{"formula": "(11-20) TaV3Ga2C2 surface", "sg": "P3m1", "case": "7.4 Å film", "xc": "PBEsol", "work function Φ [eV]": 3.81}
{"formula": "(110) V3Au2 surface", "sg": "I4/mmm", "case": "8.6 Å film", "xc": "LDA", "work function Φ [eV]": 4.67}
{"formula": "(001) LaRhBN surface", "sg": "P4/nmm", "case": "14.9 Å film", "xc": "MS0", "work function Φ [eV]": 1.72}
{"formula": "CsCl-type CaPd", "sg": "Pm-3m", "case": "(110) surface, 12.3 Å film", "xc": "r2SCAN", "work function Φ [eV]": 3.09}
{"formula": "(110) MgLaNiAl surface", "sg": "Cmc21", "case": "4.0 Å film", "xc": "HISS+SOC", "work function Φ [eV]": 3.36}
{"formula": "(110) MgInBi surface", "sg": "F-43m", "case": "7.4 Å film", "xc": "SG4", "work function Φ [eV]": 3.88}
{"formula": "Sc2NiGa", "case": "(110) film, about 9 Å thick (on the ordered crystal's own axes), with Pd for the outermost Ni", "xc": "HSE06", "work function Φ [eV]": 3.78}
{"formula": "Ca2PtP", "case": "slab model of the (010) surface, about 9 Å thick (on the ordered crystal's own axes), with Ba for the outermost Ca", "xc": "optB88-vdW", "work function Φ [eV]": 2.79}